orthorhombic CrNiP (001) surface in Pnma, No. 62, 10.0 Å film by DFT-PBEsol (remark: not the ground state; doubtful) → average nearest-neighbor distance 2.252 Å, film thickness (nucleus to nucleus) 8.753 Å, minimum atomic pair distance r_min 2.175 Å
scheelite-type zirconium(IV) silicate, Se(Si) center, 1 in 4 by DFT-r2SCAN → substitution energy 8.58 eV
monoclinic Tl5InS4 in C2/m, No. 12, two-dimensional crystal, 1 layer by DFT (LDA) → valence band maximum below the vacuum level 4.63 eV
orthorhombic NiAu2CuSn2 in Immm, No. 71 by DFT-PBEsol (remark: without LO-TO splitting) → highest-frequency Γ mode without LO–TO splitting 193 1/cm
orthorhombic BiSbS2I2 in Pmn21, No. 31 by PET-OMat-S+D3(BJ) (machine-learned potential) → lowest zone-center optical phonon frequency (negative if imaginary) 27.18 1/cm
RhCo4 in I4/mmm by DFT-PBEsol (remark: without LO-TO splitting) → highest-frequency Γ mode without LO–TO splitting 269 1/cm
CoCu2Al3 in P3m1, (11-20) surface, 6.8 Å film by DFT-r2SCAN → vacuum work function 4.28 eV
hexagonal InGa4Bi (11-20) surface in P6/mmm, No. 191, 7.1 Å film by DFT-r2SCAN (remark: doubtful: it includes the strain energy of another functional's geometry) → surface energy 0.33 J/m^2
monoclinic ordered Cd0.6Hg0.4Se in Cm, No. 8, Ag(Cd) center (site 2 of 2), 1 in 9 by PET-OMat-S+D3(BJ) (machine-learned potential) → substitution energy 1.40 eV
Co4PtNiAl2 in C2/m, neutral Co vacancy (next to 4 Al, 4 Co, 3 Ni and 1 Pt), 32-atom cell, from the pure elements by DFT (LDA) (remark: doubtful: it includes the strain energy of another functional's geometry) → E_f 1.46 eV
monoclinic Pd2Au4In3 in C2/c, No. 15 by DFT-r2SCAN → formation enthalpy -0.30 eV/atom
trigonal ordered Rb0.5K0.5ZnP (11-20) surface in P-3m1, No. 164, 6.1 Å film by DFT-r2SCAN → average nearest-neighbor distance 2.586 Å, film thickness (nucleus to nucleus) 4.984 Å, minimum atomic pair distance r_min 2.192 Å
SbAsO3, two-dimensional crystal by HISS → electron affinity (EA) 1.27 eV
orthorhombic RbNa2As in Pmmn, No. 59 by DFT-PBEsol → Debye temperature from elastic constants 190.8 K
CaAuBi in F-43m, (110) surface, 19.4 Å film by r²SCAN+SOC → vacuum work function 3.47 eV
ZrGaSe in P4/nmm, I substituting for Se, 1 in 8 by DFT-r2SCAN → density of states N(E) averaged over approximately E_F ± 0.4 eV 0.406 states/eV per atom